DFT results

monoclinic Zr$_{10}$Ir$_{9}$AuGe$_{2}$Sb$_{8}$ (15$\bar{3}$) (Cm) by r2SCAN+rVV10 (remark: may be polar) -> surface energy 2.02 J m-2